Computed values

Al2Ru5 [R-3m, #166] was studied in GGA-PBEsol, where its mean density of states in a window of roughly ±0.2 eV centred on E_F equals 0.915 states/eV per atom, its spin polarization ratio near the Fermi energy equals -4.23 % and its largest on-site spin moment equals 1.067 μB.
NiPtMoNb [Pmmm, #47] was studied in WC, where its mean density of states in a window of roughly ±0.2 eV centred on E_F equals 0.810 states/eV per atom and its ⟨v_F⟩ equals 3.731 10⁵ m/s.
Within HSE, Sn6AuPd [R-3, #148] is found to have a mean density of states in a window of roughly ±0.2 eV centred on E_F of 0.356 states/eV per atom.
Within r²SCAN+SOC, Zr4HfC4 [I4/m] is found to have a mean density of states in a window of roughly ±0.2 eV centred on E_F of 0.249 states/eV per atom.